Calculated properties

| Formula | Space group | System | experimental value | Theory | Remark | Result |
|---|---|---|---|---|---|---|
| Sr2MgZn | - | (110) thin film, thickness t ≈ 14 Å (ordered-cell indices), Cd substitution at the outermost Zn sites | - | DFT-HSE06 | - | density of states within about 0.2 eV of the Fermi level 0.726 states/eV per atom |
| TlSn2Br5 | Fmmm | - | - | HSE06+SOC | - | computed widest gap near the Fermi level 3.099 eV; computed gap between filled and empty levels 3.099 eV |
| MgCdGe2P4 | I-4 | Zn substituting for Cd, 1 in 5 | - | DFT-PBEsol | - | substitution energy -0.3 eV |
| CaLu2O4 | Fd-3m | - | - | DFT-r2SCAN | - | lattice constant a 9.426 Å |
| ZrTaCoSi2 | I-4m2 | Zn substituting for Co, 1 in 5 | - | DFT-PBEsol | - | substitution energy 0.5 eV |
| YAuO | P4/nmm | (100) slab, d_slab = 3.8 Å | - | SG4 | - | ionization potential 5.6 eV |
| MgLa2Pt2Al3 | Cm | - | - | MS0 | - | density of states within about 0.2 eV of the Fermi level 0.697 states/eV per atom |
| Ag3AuS2 | Ibam | (010) slab, d_slab = 6.3 Å | - | DFT-r2SCAN | - | computed smallest direct gap 2.515 eV |
| Sc4CuAuAg6 | I4mm | - | - | r2SCAN+SOC | - | computed band gap 0.0 eV |
| Hg8N4ICl3 | P-3m1 | - | - | DFT-r2SCAN | - | mean electron effective mass 0.30 electron masses |
| CoAuCuSn3 | P-3m1 | (10-10) slab, d_slab = 7.0 Å | - | DFT (LDA) | doubtful: it includes the strain energy of another functional's geometry | surface energy 1.1 J/m² |
| TaNb3Cr3 | P6mm | - | - | DFT-r2SCAN | - | density of states within about 0.4 eV of the Fermi level 0.869 states/eV per atom; energy of mixing from Ta4Cr3 and Nb4Cr3 in the P6/mmm structure 1.143 meV/atom |
| Ba2ZnHg3Al2Ge2 | C2 | - | - | BLYP | doubtful: it includes the strain energy of another functional's geometry | formation energy -0.6 eV per atom |
| Sc2BiSe | R3m | (11-20) slab, d_slab = 7.8 Å | - | DFT-HSE06 | - | ionization potential 3.9 eV |
| LiNbO3-type zinc tin trioxide | - | Te atom occupying a Zn lattice site, substitution level 1/8 | undoped ZnSnO3 (R3c): band gap = 3.4 eV | DD-RSH-CAM | - | computed widest gap near the Fermi level 1.870 eV; computed gap between filled and empty levels 0.000 eV |
| TiS2 | - | Ta substituting for Ti in a sheet, 25% Ta | - | MS2 | - | density of states within about 0.4 eV of the Fermi level 0.381 states/eV per atom |
| SrPtIn | P-62m | (10-10) slab, d_slab = 13.1 Å | - | r2SCAN+SOC | - | work function 2.5 eV |
| BeHfSi | P6_3/mmc | Sn atom occupying a Si lattice site, substitution level 1/24 | - | PET-OMAD-S (machine-learned potential) | - | substitution energy 1.9 eV |
| RuFeAl2 | Fm-3m | (110) slab, d_slab = 4.1 Å | - | PBEsol+SOC | - | net magnetic moment 0.7 μB per atom |
| Ti4GaC2As | P-6m2 | - | - | SevenNet-0 (machine-learned potential) | - | elastic constant C44 75.21 GPa; Poisson's ratio (Hill average) 0.302; longitudinal speed of sound in a polycrystal 6.445 km/s; transverse speed of sound in a polycrystal 3.432 km/s; elastic Debye temperature 477.3 K |
| CsKSiH6 | F-43m | neutral K interstitial, 72-atom cell, from the pure elements | - | DFT-PBEsol | doubtful | formation energy 0.7 eV |
| Co3PdNi3 | I4mm | neutral Ni-on-Co antisite defect (site 1 of 3), cell size N_atoms = 35 | - | DFT-PBEsol | - | density of states within about 0.4 eV of the Fermi level 1.240 states/eV per atom; spin polarisation near the Fermi level -64.50 %; net spin moment of the cell 35.46 μB; largest spin moment on one atom 1.812 μB |
| L12 Pt3Sn | - | (311) slab, d_slab = 3.6 Å | - | r2SCAN+D3(BJ)-ATM+SOC | - | work function 4.9 eV |
| Cs3RbNa2As2 | P3m1 | (11-20) slab, d_slab = 13.5 Å | - | DFT-HSE06 | - | computed band gap 0.5 eV |
| Sc3GaAl2N6 | P3m1 | - | - | PBE0 | - | computed widest gap near the Fermi level 4.765 eV; computed gap between filled and empty levels 4.765 eV |
| Zr2B | C2/m | - | - | HISS | - | computed band gap 0.0 eV |
| In5NP2Sb2 | Cm | - | - | DFT-PBEsol | - | density of states within about 0.4 eV of the Fermi level 0.127 states/eV per atom |
| Sb2Te5 | - | neutral Sb-on-Te antisite defect (4-fold site) in a sheet, 35-atom host supercell, Sb-rich regime | - | PET-OMat-S (machine-learned potential) | - | formation energy 0.3 eV |
| Y6SbP2S3 | P-1 | Se substituting for S (site 2 of 2), 1 in 9 | - | DFT-r2SCAN | - | lattice constant a 4.033 Å; lattice constant b 8.111 Å; lattice constant c 9.026 Å; mean distance from the doped site to its 6 nearest neighbours 2.943 Å; change in volume per atom 0.681 % |
| B-V2O5 | C2/c | - | V2O5 (Pmmn): band gap = 2.2 eV (indirect) | r2SCAN+rVV10 | - | computed widest gap near the Fermi level 1.638 eV; computed gap between filled and empty levels 1.638 eV |
| CuHfNS | R-3m | - | - | DFT-HSE06 | - | volume 14 Å³ per atom |
| Ti4N3 | R-3m | (11-20) slab, d_slab = 4.5 Å | - | DFT-HSE06 | - | density of states within about 0.2 eV of the Fermi level 0.425 states/eV per atom |